{"formula": "Ag2HgGeTe4", "sg": "I-42m", "case": "neutral Ag vacancy, Ag-rich", "xc": "r²SCAN+rVV10", "formation energy [eV]": 0.30}
{"formula": "Cr3Si-type Nb3Sb", "xc": "r²SCAN", "density [g/cm³]": 9.03, "energy above competing phases [meV/atom]": -140, "cohesive energy [eV/atom]": 5.82, "states at Fermi level [per eV per atom]": 0.33, "measured": "density = 8.83 g/cm³ (β-W)"}
{"formula": "AlCu", "sg": "Pm-3m", "case": "(221)-oriented surface", "xc": "r²SCAN", "surface energy [J/m2]": 1.02}
{"formula": "CaCuPd", "sg": "Pnma", "case": "(101)-oriented surface", "xc": "r²SCAN", "work function [eV]": 2.79}
{"formula": "Cd3MgTe4", "sg": "Amm2", "case": "P_Te", "xc": "the study of a defect (r²SCAN+rVV10, against HSE06's band edges)", "defect's formation energy in mid-gap, under the growth that favours it [eV]": 0.59}
{"formula": "S3SnTi", "sg": "Pnma", "xc": "r²SCAN+rVV10", "net magnetic moment [μB/atom]": 0.00}
{"formula": "AlMnTh", "sg": "Imma", "case": "(121)-oriented surface", "xc": "r²SCAN", "remark": "on (121), next to Mn and Th", "energy of CH4's fragments side by side in r2SCAN [eV]": -0.56}
{"formula": "CdPd3", "sg": "I4/mmm", "xc": "r²SCAN", "net magnetic moment [μB/atom]": 0.00}
{"formula": "CaO4Rh2", "sg": "Pnma", "xc": "HSE", "calculated least direct gap [eV]": 2.77}
{"formula": "Sn16PoS31", "sg": "R3m", "xc": "r²SCAN", "bulk modulus [GPa]": 44}
{"formula": "AsBeNa", "sg": "P63/mmc", "xc": "HSE", "calculated band gap [eV]": 2.00}
{"formula": "Al2BaGe2", "sg": "P-3m1", "case": "(10-11)-oriented surface", "xc": "RPBE", "adsorption energy of O by RPBE [eV]": -0.331}
{"formula": "AlCu2GaS3Se", "sg": "P1", "xc": "r²SCAN", "density [g/cm³]": 4.31, "energy above competing phases [meV/atom]": 17, "cohesive energy [eV/atom]": 3.99}
{"formula": "La3YO6", "sg": "Ia-3", "xc": "r²SCAN", "hole self-trapping energy [eV]": 0.32, "depth of the self-trapped hole's level [eV]": 1.35}
{"formula": "O8Sb2Zn3", "sg": "C2/c", "xc": "the study of doping limits (r²SCAN, against HSE06's band edges)", "p-type doping limit above the valence-band top [eV]": 1.76, "n-type doping limit below the conduction-band bottom [eV]": -0.99}
{"formula": "Y4InN3", "sg": "P63/mmc", "xc": "r²SCAN", "shear modulus [GPa]": 79, "Young's modulus [GPa]": 194}
{"formula": "O3Sr", "sg": "Aea2", "xc": "HSE", "formation energy [eV/atom]": -1.38}
{"formula": "Ba3Ga2O6", "sg": "P21/c", "xc": "r²SCAN", "net magnetic moment [μB/atom]": 0.00}
{"formula": "Al3Fe2", "sg": "I4/mmm", "xc": "r²SCAN", "shear modulus [GPa]": 101, "Young's modulus [GPa]": 239}
{"formula": "AlFe3Si5Ta3", "sg": "Immm", "case": "neutral V_Ta, Ta-rich growth conditions", "xc": "r²SCAN", "formation energy [eV]": 2.57}
{"formula": "Co4Pt5", "sg": "I4/mmm", "xc": "r²SCAN", "volume [Å³/atom]": 13.5}
{"formula": "Cd3MgS4", "sg": "P-43m", "xc": "HSE", "calculated band gap [eV]": 2.65}
{"formula": "Ba7CaO24Zn16", "sg": "Fmmm", "xc": "r²SCANh", "volume [Å³/atom]": 13.0}
{"formula": "N8Sc3Zr4", "sg": "C2/m", "xc": "r²SCANh", "density [g/cm³]": 5.48, "energy above competing phases [meV/atom]": 95}
{"formula": "RbBiClF3", "sg": "Pbca", "xc": "r²SCAN", "net magnetic moment [μB/atom]": 0.00}
{"formula": "Hf2Cr2C3", "sg": "C2/m", "xc": "r²SCAN", "net magnetic moment [μB/atom]": 0.00}
{"formula": "thortveitite-type Sc2Ge2O7", "sg": "C2/m", "xc": "r²SCAN", "remark": "without LO-TO splitting", "highest zone-center phonon frequency [cm-1]": 1031}
{"formula": "GaMg7O16V8", "sg": "P-1", "xc": "HSE", "volume [Å³/atom]": 9.8}
{"formula": "Sb4As3", "sg": "R-3m", "case": "no spin", "xc": "r²SCAN+rVV10", "volume [Å³/atom]": 26.8}
{"formula": "BeGa2O4", "sg": "P21/m", "xc": "HSE", "calculated least direct gap [eV]": 4.84}
{"formula": "K2MnCl2F4", "sg": "I4/mmm", "xc": "r²SCAN+U+rVV10", "formation energy [eV/atom]": -2.48}
{"formula": "BaH2", "sg": "Pnma", "xc": "HSE", "calculated band gap [eV]": 3.83}